Ba2CaUO6 in C2/m, O vacancy, site 8j at 0.04 0.26 0.31, in the growth that favours it most | r²SCAN with HSE06 band edges (remark: further charges may be stable) | formation energy with the Fermi level at midgap -0.33 eV
(010)-oriented Ba<sub>2</sub>GeSe<sub>4</sub> surface in P2<sub>1</sub>/m, outermost layer Se, subsurface Ba<sub>2</sub>GeSe<sub>2</sub>, from the bulk band edges | r²SCAN+rVV10 | ionisation energy 5.59 eV
α-quartz SiO<sub>2</sub> in P3<sub>2</sub>21, Mg<sub>Si</sub>-Li<sub>i</sub> complex | r²SCAN | (1+/0) thermodynamic transition level above the valence band edge 0.31 eV | (0/1−) thermodynamic transition level above the valence band edge 1.33 eV
PdSe in P4<sub>2</sub>/mbc, Se<sub>i</sub> defect | r²SCAN with HSE06 band edges (remark: further charges may be stable) | 0–0 transition energy for electron capture starting from charge state +3 0.55 eV | lattice reorganization energy λ (e⁻ capture, initial q = +3) 0.11 eV | E<sub>em</sub> (radiative e⁻ capture, initial charge +3) 0.45 eV | PL band width W(300 K) for electron capture by the +3 state 0.18 eV